Simulation summary

compound & space group & case & theory & density of states within about 0.2 eV of the Fermi level [states/eV per atom] & largest spin moment on one atom [μB] \\
\hline
GdH3 & P63/mmc, No. 194 & (0001) biaxial strain, ε = +2% & DFT-HSE06 & 0.013 & 6.864 \\